Calculated properties

r²SCAN+rVV10 on rev-vdW-DF2 geometries predicts that an ordered monolayer of the carboxylic acid C8H8O2 (R-COOH → RCOO* + ½ H2, R = benzyl) on bare Co(0001) (4.76 molecules per nm², 2 per cell) (remark: this kind of calculation missed its lab check; such changes were mostly too negative) has a change in work function on coating of -1.40 eV. optB88-vdW on rev-vdW-DF2 geometries gives an ordered monolayer of the carboxylic acid C3H6O2 (R-COOH → RCOO* + H*, R = ethyl, H* on a surface anion) on bare wurtzite ZnO(10-10) (3.98 molecules per nm², 2 per cell) (remark: this kind of calculation missed its lab check; such changes were mostly too negative) a change in work function on coating (the step in the vacuum level, with no band bending) of -0.65 eV. rev-vdW-DF2 predicts that an ordered monolayer of the carboxylic acid C5H10O2 (R-COOH → RCOO* + H*, R = butyl, H* on a surface anion) on bare tetragonal SrTiO3(001), SrO-ended (grafting density 4.95 molecules/nm², 3 per simulation cell) (remark: this kind of calculation missed its lab check; such changes were mostly too negative) has a change in work function on coating (the step in the vacuum level, with no band bending) of 1.75 eV. r²SCAN+rVV10 on rev-vdW-DF2 geometries gives an ordered monolayer of the carboxylic acid C12H25NO2 (R-COOH → RCOO* + H*, R = 11-aminoundecyl, H* on a surface anion) on bare Cu2O(111) (4.84 molecules per nm², 3 per cell) (remark: this kind of calculation missed its lab check; such changes were mostly too negative; a non-stoichiometric surface may be more stable; not every molecule is bonded to the surface; protons moved, so the layer isn't quite the equation's product; includes a rearrangement of the surface) a change in work function on coating (the step in the vacuum level, with no band bending) of -2.43 eV. r²SCAN+rVV10 on rev-vdW-DF2 geometries gives an ordered monolayer of the thiol C11H22S (R-SH → RS* + H*, R = undec-10-enyl, H* on a surface anion) on clean (10-10) facet of AlN (grafting density 2.59 molecules/nm², 2 per simulation cell) (remark: this kind of calculation missed its lab check; such changes were mostly too negative) a change in work function on coating (the step in the vacuum level, with no band bending) of -0.54 eV. rev-vdW-DF2 predicts that an ordered monolayer of the phosphonic acid C10H6F17O3P (R-PO(OH)2 → RPO3* + H2, R = 1H,1H,2H,2H-perfluorodecyl) on Ta(110) (clean surface) (grafting density 3.26 molecules/nm², 1 per simulation cell) (remark: this kind of calculation missed its lab check; such changes were mostly too negative) has a change in work function on coating of -0.88 eV. rev-vdW-DF2 predicts that an ordered monolayer of the aminosilane C15H36N2Si (O-H* + R-SiMe2(NMe2) → O-SiMe2R* + HNMe2, R = 11-aminoundecyl) on surface-hydroxylated alpha-Al2O3(0001) with bridged OH groups at an areal density of 15.3 nm⁻² (grafting density 3.41 molecules/nm², 2 per simulation cell) (remark: this kind of calculation missed its lab check; such changes were mostly too negative) has a change in work function on coating (the step in the vacuum level, with no band bending) of 0.62 eV. BEEF-vdW on rev-vdW-DF2 geometries predicts that an ordered monolayer of the carboxylic acid C9H18O2 (R-COOH → RCOO* + ½ H2, R = octyl) on Ti(0001) (clean surface) (grafting density 4.49 molecules/nm², 1 per simulation cell) (remark: this kind of calculation missed its lab check; r2SCAN+rVV10's magnetism here may be an artefact; such changes were mostly too negative; a carboxylate has bent over, and binds through its carbon too; without spin, though the layer may be magnetic) has a change in work function on coating of -1.31 eV. rev-vdW-DF2 gives an ordered monolayer of the carboxylic acid C12H24O3 (R-COOH → RCOO* + ½ H2, R = 11-hydroxyundecyl) on Au(111) (clean surface) (grafting density 5.49 molecules/nm², 2 per simulation cell) (remark: this kind of calculation missed its lab check; such changes were mostly too negative; without the herringbone reconstruction) a change in work function on coating of -1.12 eV. rev-vdW-DF2 predicts that an ordered monolayer of the thiol C11H22S (R-SH → RS* + H*, R = undec-10-enyl, H* on a surface anion) on bare rutile SnO2(110) (3.11 molecules per nm², 2 per cell) (remark: this kind of calculation missed its lab check; sensitive to the slab's thickness; such changes were mostly too negative) has a change in work function on coating (the step in the vacuum level, with no band bending) of -1.21 eV. rev-vdW-DF2 predicts that an ordered monolayer of the thiol C4H10S (R-SH → RS* + H*, R = butyl, H* on a surface anion) on bare Ga2O3(010) in its β phase (grafting density 4.37 molecules/nm², 3 per simulation cell) (remark: this kind of calculation missed its lab check; such changes were mostly too negative) has a change in work function on coating (the step in the vacuum level, with no band bending) of -1.48 eV. r²SCAN+rVV10 on rev-vdW-DF2 geometries gives an ordered monolayer of the alcohol C12H26O (R-OH → RO* + ½ H2, R = dodecyl) on bare Pt(111) (5 molecules per nm², 1 per cell) (remark: this kind of calculation missed its lab check; such changes were mostly too negative) a change in work function on coating of -1.25 eV. r²SCAN+rVV10 on rev-vdW-DF2 geometries gives an ordered monolayer of the sulfonic acid C6H6O3S (R-SO3H → RSO3* + ½ H2, R = phenyl) on Ni(111) (clean surface) (grafting density 3.85 molecules/nm², 2 per simulation cell) (remark: this kind of calculation missed its lab check; such changes were mostly too negative) a change in work function on coating of -1.76 eV. BEEF-vdW on rev-vdW-DF2 geometries predicts that an ordered monolayer of the thiol C6H6S (R-SH → RS* + ½ H2, R = phenyl) on Re(0001) (clean surface) (grafting density 5.08 molecules/nm², 2 per simulation cell) (remark: this kind of calculation missed its lab check; such changes were mostly too negative) has a change in work function on coating of -1.90 eV. r²SCAN+rVV10 on rev-vdW-DF2 geometries gives an ordered monolayer of the alcohol C4H10O (R-OH → RO* + ½ H2, R = butyl) on Al(111) (clean surface) (grafting density 3.63 molecules/nm², 1 per simulation cell) (remark: this kind of calculation missed its lab check; such changes were mostly too negative; a thicker slab binds a little more weakly) a change in work function on coating of -1.50 eV. BEEF-vdW on rev-vdW-DF2 geometries gives an ordered monolayer of the thiol C12H10S (R-SH → RS* + H*, R = biphenyl-4-yl, H* on a surface anion) on bare rutile TiO2(110) (2.61 molecules per nm², 1 per cell) (remark: this kind of calculation missed its lab check; sensitive to the slab's thickness; such changes were mostly too negative) a change in work function on coating (the step in the vacuum level, with no band bending) of -0.50 eV. optB88-vdW on rev-vdW-DF2 geometries predicts that an ordered monolayer of the aminosilane C10H17NSi (O-H* + R-SiMe2(NMe2) → O-SiMe2R* + HNMe2, R = phenyl) on Si(111), with one OH on each top Si atom (2.61 molecules per nm², 2 per cell) (remark: this kind of calculation missed its lab check; such changes were mostly too negative) has a change in work function on coating (the step in the vacuum level, with no band bending) of -0.11 eV. BEEF-vdW on rev-vdW-DF2 geometries predicts that an ordered monolayer of the phosphonic acid C7H9O3P (R-PO(OH)2 → RPO3H* + H*, R = benzyl, H* on a surface anion) on WO3(001) (monoclinic, clean surface) (grafting density 1.84 molecules/nm², 1 per simulation cell) (remark: this kind of calculation missed its lab check; such changes were mostly too negative; protons moved, so the layer isn't quite the equation's product) has a change in work function on coating (the step in the vacuum level, with no band bending) of -1.33 eV. r²SCAN+rVV10 on rev-vdW-DF2 geometries gives an ordered monolayer of the sulfonic acid C18H38O3S (R-SO3H → RSO3* + ½ H2, R = octadecyl) on Ag(111) (clean surface) (grafting density 3.97 molecules/nm², 2 per simulation cell) (remark: this kind of calculation missed its lab check; such changes were mostly too negative) a change in work function on coating of -0.99 eV. rev-vdW-DF2 gives an ordered monolayer of the phosphonic acid C4H11O3P (R-PO(OH)2 → RPO3H* + ½ H2, R = butyl) on Ru(10-10) (clean surface) (grafting density 3.49 molecules/nm², 2 per simulation cell) (remark: this kind of calculation missed its lab check; such changes were mostly too negative) a change in work function on coating of -1.39 eV. BEEF-vdW on rev-vdW-DF2 geometries gives an ordered monolayer of the amine C4H11N (R-NH2 → RNH2*, R = butyl) on clean (110) facet of NiAl (grafting density 3.46 molecules/nm², 2 per simulation cell) (remark: this kind of calculation missed its lab check; such changes were mostly too negative) a change in work function on coating of -2.45 eV. r²SCAN+rVV10 on rev-vdW-DF2 geometries predicts that an ordered monolayer of the amine C6H7N (R-NH2 → RNH2*, R = phenyl) on clean (110) facet of RuO2 (grafting density 5.1 molecules/nm², 2 per simulation cell) (remark: this kind of calculation missed its lab check; r2SCAN+rVV10's magnetism here may be an artefact; such changes were mostly too negative; without spin, though the layer may be magnetic) has a change in work function on coating of -2.11 eV. optB88-vdW on rev-vdW-DF2 geometries predicts that an ordered monolayer of the alkene C8H8 (Ge-H* + R-CH=CH2 → Ge-CH2CH2R*, R = phenyl) on (111) face of Ge with one Ge–H bond per top-layer atom (grafting density 4.81 molecules/nm², 2 per simulation cell) (remark: this kind of calculation missed its lab check; such changes were mostly too negative) has a change in work function on coating (the step in the vacuum level, with no band bending) of -0.67 eV. optB88-vdW on rev-vdW-DF2 geometries predicts that an ordered monolayer of the thiol C10H5F17S (R-SH → RS* + ½ H2, R = 1H,1H,2H,2H-perfluorodecyl) on pristine tetragonal W2N (001), isostructural with β-Mo2N (grafting density 2.73 molecules/nm², 1 per simulation cell) (remark: this kind of calculation missed its lab check; such changes were mostly too negative; noisy by about 0.05 eV) has a change in work function on coating of 0.69 eV. BEEF-vdW on rev-vdW-DF2 geometries predicts that an ordered monolayer of the carboxylic acid C11H5F17O2 (R-COOH → RCOO* + ½ H2, R = 1H,1H,2H,2H-perfluorodecyl) on bare θ-TaN(0001), ending in Ta (grafting density 3.84 molecules/nm², 2 per simulation cell) (remark: this kind of calculation missed its lab check; such changes were mostly too negative; a carboxylate has bent over, and binds through its carbon too) has a change in work function on coating of -0.44 eV. r²SCAN+rVV10 on rev-vdW-DF2 geometries gives an ordered monolayer of the thiol C7H8S (R-SH → RS* + ½ H2, R = benzyl) on Cu(100) (clean surface) (grafting density 3.94 molecules/nm², 2 per simulation cell) (remark: this kind of calculation missed its lab check; without the metal adatoms that real thiolates bind; such changes were mostly too negative) a change in work function on coating of -1.47 eV. optB88-vdW on rev-vdW-DF2 geometries gives an ordered monolayer of the amine C4H11N (R-NH2 → RNH2*, R = butyl) on Pd(111) (clean surface) (grafting density 3.81 molecules/nm², 1 per simulation cell) (remark: this kind of calculation missed its lab check; r2SCAN+rVV10's magnetism here may be an artefact; such changes were mostly too negative; noisy by about 0.05 eV) a change in work function on coating of -2.74 eV. optB88-vdW on rev-vdW-DF2 geometries predicts that an ordered monolayer of the thiol C11H24OS (R-SH → RS* + ½ H2, R = 11-hydroxyundecyl) on clean (110) facet of RuAl (grafting density 3.19 molecules/nm², 2 per simulation cell) (remark: this kind of calculation missed its lab check; r2SCAN+rVV10's magnetism here may be an artefact; such changes were mostly too negative; noisy by about 0.05 eV) has a change in work function on coating of -1.10 eV. optB88-vdW on rev-vdW-DF2 geometries gives an ordered monolayer of the carboxylic acid C5H10O2 (R-COOH → RCOO* + ½ H2, R = butyl) on clean (100) facet of TiC (grafting density 5.36 molecules/nm², 1 per simulation cell) (remark: this kind of calculation missed its lab check; such changes were mostly too negative; noisy by about 0.05 eV) a change in work function on coating of -0.33 eV. BEEF-vdW on rev-vdW-DF2 geometries predicts that an ordered monolayer of the phosphonic acid C18H39O3P (R-PO(OH)2 → RPO3H* + H*, R = octadecyl, H* on a surface anion) on bare GaN(10-10) (3.04 molecules per nm², 1 per cell) (remark: this kind of calculation missed its lab check; such changes were mostly too negative; protons moved, so the layer isn't quite the equation's product) has a change in work function on coating (the step in the vacuum level, with no band bending) of 0.65 eV. optB88-vdW on rev-vdW-DF2 geometries gives an ordered monolayer of the alcohol C10H5F17O (R-OH → RO* + H*, R = 1H,1H,2H,2H-perfluorodecyl, H* on a surface anion) on HfO2(001) (monoclinic, clean surface) (grafting density 1.9 molecules/nm², 1 per simulation cell) (remark: this kind of calculation missed its lab check; such changes were mostly too negative; the surface may rebuild to a lower form; the reference surface relaxed to a lower form) a change in work function on coating (the step in the vacuum level, with no band bending) of -0.60 eV. BEEF-vdW on rev-vdW-DF2 geometries predicts that an ordered monolayer of the carboxylic acid C11H5F17O2 (R-COOH → RCOO* + ½ H2, R = 1H,1H,2H,2H-perfluorodecyl) on bare CoSi2(111), ending in a Si-Co-Si trilayer (2.34 molecules per nm², 2 per cell) (remark: this kind of calculation missed its lab check; such changes were mostly too negative) has a change in work function on coating of -1.04 eV.